First-principles data

| crystal | symmetry | system | functional | remark | result |
|---|---|---|---|---|---|
| ordered W₀.₂₅Mo₀.₇₅Se₀.₅Te₁.₅ | P6̄m2, hexagonal | - | PBE0@PBE | - | calculated VBM–CBM gap 1.45 eV |
| RuCoNi3Al5 | Amm2 | +3% uniaxial strain along [010], other dimensions held | LDA | - | magnetic moment per atom 0.03 Bohr magnetons per atom |
| Co₈MoNb₂Ti | P4̄m2, tetragonal | -1% biaxial strain in the (100) plane | r2SCAN | doubtful | electronic DOS in a window of about ±0.4 eV centered on the Fermi energy 1.078 states/eV per atom; spin polarization P close to the Fermi level -18.58 %; maximum local spin moment 1.754 Bohr magnetons |
| AuBr₃Na | C2/m, monoclinic | +3.38% shear strain between [001] and [010] | SCAN | - | calculated VBM–CBM gap 0.42 eV |